formula, symmetry, system, theory, result
Hf₂N₂O (010), P2₁/m, 5.1-Å-thick slab, r²SCAN, electron affinity χ 2.5 eV
Zn₂Cu₄Si₂TeSe₇, P1, -, HSE06, formation energy from the elements -0.5 eV/atom
Pd₂Ti, I4/mmm, "Cd incorporated on the Pd sublattice, site fraction 1/18", PET-OMat-S (machine-learned potential), substitution energy 0.5 eV
WNbO₄ (110), I4₁md, 4.9-Å-thick slab, r2SCAN+rVV10, DOS within ~0.2 eV of E_F 0.140 states/eV per atom